the reaction NH3* + F* → NH2* + HF* on Mo(321) precovered with 7.2 F per nm², 1.11 nm² cell by RPBE//rev-vdW-DF2 (remark: an adsorbed state may be short-lived) => reverse reaction barrier with respect to separately adsorbed products 0.43 eV
TiN(001)/monoclinic HfO₂(010)/TiN(001) capacitor with excess oxygen (3.7 atoms/nm²), added F atom (bonded to 5 Ti at 2.25 to 2.35 Å; in the electrode's outer plane) at F on N's site (in the electrode's outer plane) in a stack by r²SCAN (remark: one small model of the interface) => Bader atomic charge Q_B(F) in the electronic ground state -0.87 e
Si–Sn bond oxidation by peracetic acid in water (Si(OH)₃–SnH₃ cluster model of SiGeSn), 3 additional explicit water molecules, 1 M etchant, single-step oxidation, alternative to the lowest pathway found by ωB97M-V/C-PCM//B3LYP-D4 (remark: this method missed its lab check) => effective activation Gibbs energy at 25 °C (maximum rise above the lowest preceding minimum, reactants included) 105.5 kJ mol⁻¹
reactant complex of the gas-phase reaction MoO2Br2 + Si(OH)(OSiH3)3 → MoO2(OSi(OSiH3)3)Br + HBr, singlet; second reactant: a molecular model of a lone silanol; surface modeled: silica by ωB97X-D3(BJ) => d(H–Br) for the bond formed by the reaction 2.80 Å, MBO of the H–Br bond that forms in the reaction 0.00
interstitial O in amorphous In-Ga-O with an In/Ga atomic ratio of 1/5, at a site where it rests at charge 0 as a peroxide ion, with O bonded to Ga at 1.94 Å, Ga at 1.95 Å, and O bonded to Ga at 1.94 Å by DD-PBE0 (remark: a learned potential made the glass; not checked against measurements, and a related check on crystals missed; a single hole may be bound too weakly; one site in one model) => (0/1-) acceptor level below the conduction band 1.23 eV, (0/1-) acceptor level above the valence band 2.75 eV
Pd₅MgP in No. 123 by RPBE + Boltzmann transport (remark: the same calculation in r2SCAN missed its lab check) => a-axis phonon-limited resistivity at 373 K 18.1 μΩ-cm, ρ_ph along the c axis at 373 K 12.7 μΩ-cm, direction-averaged phonon-limited resistivity at 373 K 15.8 μΩ-cm
amorphous In-Ga-Zn oxide (In:Ga:Zn = 5:1:3), O atom (bonded to 2 In and 2 Zn; 3.51 Å from the defect) at an O vacancy (charge 0; the missing O was bonded to 3 In and 1 Zn; nearest metals In at 1.7 Å, In at 1.9 Å, Zn at 2.2 Å, In at 2.7 Å and In at 3.5 Å) by LAK on r²SCAN geometries (remark: such values missed their lab check; a learned potential made the glass) => ¹⁷O NMR quadrupolar coupling parameter C_Q -3.19 MHz
gas-phase reaction SiCl3(NMe2) → SiCl3 + NMe2 by CCSD(T)//PBE0-D3(BJ) (remark: not checked against measurements) => bond dissociation enthalpy, ΔH_298 412.4 kJ mol⁻¹
gaseous SnOBr, name: bromooxotin by ωB97M-V//ωB97X-D3(BJ) => Br 4p character of the orbital vacated on vertical ionization 29 %, O 2p character of the orbital vacated on vertical ionization 26 %, Sn 5s character of the orbital vacated on vertical ionization 24 %, Sn 5p character of the orbital vacated on vertical ionization 19 %, rms radius of the hole orbital for vertical ionization 2.1 Å
NH₂/NH-terminated amorphous Si₃N₄ (4.3 NH₂/nm², 4.3 NH/nm²), reaction [C4H7O2]* + MoO2Cl2 → Cl* + [C4H7O2]MoO2Cl at a full inhibitor layer of butanoic acid (bound by nPrCOOH + NH2* → C4H7O2* + NH3; 4.3 per nm²), 1.16 nm² of surface per supercell by rev-vdW-DF2//r²SCAN+rVV10 (remark: not checked against measurements; its edge-sharing tetrahedra may be unusually reactive; one patch of a glass that a learned potential made; other bonds change too; the slab has a lower form) => overall energy change of reaction from isolated reactants to isolated products 0.66 eV
ZnGaInO₄ in No. 10, Al substituting for Zn next to a F interstitial defect, ordered cation arrangement, most stable geometry at each charge q by DD-r²SCAN (remark: not checked against measurements) => relaxation volume in charge state 0 4.5 Å^3, strain derivative of the formation energy in charge state 0 under tensile biaxial strain in the (001) plane -226 meV/%, ∂E_form/∂ε for [100] uniaxial loading with free lateral relaxation, tensile strain positive, charge 0 -64 meV/%
H-covered Ge(001)-(2×1) with one Sn atom as the other half of the first atom's dimer, reaction H* + H* → H2(g) (recombinative desorption) at neighbouring atoms of two dimers in one row (Ge-H and Ge-H), slab model with a 2.56 nm² lateral cell by RPBE//r²SCAN+rVV10 (remark: r2SCAN+rVV10 missed its lab check on barriers) => reaction barrier 1.42 eV, ΔE‡_rev (adsorbed products) 0.38 eV
cubic GaAs, H interstitial defect by DD-RSH-CAM (remark: spin-orbit coupling matters here, and is left out; this method missed its lab check) => (1+/1-) transition level above the valence band 0.89 eV, (1+/1-) transition level below the conduction band 0.68 eV
a free-standing (111) film of 5 cation layers cut from polar orthorhombic (Pca21) Hf0.5Zr0.5O2, polar axis c, Hf and Zr in alternate planes, 1×2 cell, with 1 × (F⁻ added on the positive face and O replaced by F on the negative face) per 91 Å² cell by one-shot HSE06 on r²SCAN+rVV10 orbitals and geometries (remark: not checked against measurements; includes the effect of the field from its faces' net charge) => area-normalized excess energy ΔE/2A (average of both faces, relative to the crystal and free HF and H₂O at 0 K) 0.984 J m⁻², energy with respect to the bulk monoclinic (P21/c) phase and isolated HF and H₂O molecules at 0 K 344.8 meV per cation, per-pair energy of placing charges on the bare film's surfaces by reaction with HF and elimination of H₂O (negative means energetically favourable) -3.529 eV
bare Cu(111), methoxo(methyl)bis(methylcyclopentadienyl)hafnium adsorbed on a full inhibitor layer of aniline (bound by aniline → C6H6N* + ½ H2; 5.4 per nm²), 1.48 nm² cell, gas at 10 Pa by transition-state theory on optB88-vdW//r²SCAN+rVV10 (remark: not checked against measurements; with estimated vibrations) => lg θ_eq for molecular adsorption at 250 °C, with no reactions considered -7.9
gas-phase dissociation TiCp(OMe)2⁻ → Ti(OMe)2 + Cp⁻ by ωB97M-V//ωB97X-D3(BJ) (remark: not checked against measurements; a ground state's spin is unsure; more diffuse functions might bind the anion more; the ion is at best metastable) => fragmentation energy at 0 K 2.21 eV
amorphous In-Zn-O with In:Zn = 1:3, Zn atom (bonded to 4 O; 3.79 Å from the defect) at interstitial H (charge -1; as a hydroxyl; nearest metals Zn at 2.2 Å, Zn at 2.4 Å, Zn at 2.4 Å, In at 2.6 Å and Zn at 2.7 Å) by HSE06 on r²SCAN geometries (remark: such values missed their lab check; a learned potential made the glass; it may ionize in a larger cell; metals trap two of the electrons, and in HSE06 such forms are almost never as stable as charge +1; includes a lasting rearrangement of the glass) => C_Q(⁶⁷Zn) 47.1 MHz
c-Si, Cr interstitial defect, charge +1, spin 5/2, about Td symmetry, nucleus: Cr with 10 Si at 2.47 to 2.76 Å, part of the defect and with the most spin by DD-PBE0 on HSE06 geometries (remark: transition-metal guests' couplings missed their lab check; the orbital term is left out, and may be large) => ⁵³Cr isotropic hyperfine parameter a 15.3 MHz, b(⁵³Cr) (hyperfine convention A∥ = a_iso + 2b) 0.00 MHz
otherwise H-covered GaN(0001), with one In atom in the nearest like top site that isn't bonded to the site, reaction NH2* + H* → NH3(g) (recombinative desorption) at two neighbouring top atoms (Ga-NH2 and Ga-H), H on three top atoms in four, 1.05 nm² cell by r²SCAN+rVV10 => Bader net atomic charge on the reacting H atom, transition state 0.12 e, Bader net atomic charge on the reacting N atom, transition state -1.21 e
gas-phase dissociative ionization e⁻ + dmp → (CH3)2NCH2CH2⁺ (rearranged) + CH2 + 2 e⁻, parent molecule: 3-dimethylaminopropyl radical by ωB97M-V//ωB97X-D3(BJ) (remark: not checked against measurements) => 0 K thermochemical threshold energy 8.87 eV
gas-phase reaction Ru(chd)(CO)2 + SiH3OH → RuH(OSiH3)(chd)(CO)2, second reactant: a molecular model of a lone silanol, in its smallest model; surface modeled: silica; chd: 1,3-cyclohexadiene by PW6B95-D3(BJ)//ωB97X-D3(BJ) (remark: not checked against measurements; the path may end in a higher isomer of the product) => ΔH of reaction at 298 K -8.1 kJ mol⁻¹
gas-phase ion-pair formation e⁻ + AsHEt → AsEt⁺ + H⁻ + e⁻ by B2GP-PLYP-D3(BJ)//ωB97X-D3(BJ) (remark: not checked against measurements) => 0 K thermochemical threshold energy 10.73 eV
gas-phase reaction Rh(CH2CHCHCH2)Cp → RhCp + CH2CHCHCH2 by r²SCAN-D4//PBE0-D3(BJ) (remark: not checked against measurements) => molar reaction enthalpy at 298 K 346.4 kJ mol⁻¹
non-crystalline SiO₂ with 4.1 surface OH groups per square nanometer, reaction O-[C3H9Si]* + SiH(NMe2)3 → O-SiH(NMe2)2* + [C3H9Si]NMe2 (SiH(NMe2)3 = tris(dimethylamino)silane) at a full inhibitor layer of (dimethylamino)trimethylsilane (bound by SiMe3(NMe2) + H* → SiC3H9* + C2H7N; 2.8 per nm²), 1.45 nm² of surface per supercell by optB88-vdW//r²SCAN+rVV10 (remark: not checked against measurements; one patch of a glass that a learned potential made; the slab has a lower form) => apparent barrier (transition state vs. separated reactants) 1.90 eV, activation energy E_a referenced to the adsorbed state 2.76 eV, reaction energy to the adsorbed products, relative to the separated reactants 1.38 eV, overall energy change of reaction from isolated reactants to isolated products -0.03 eV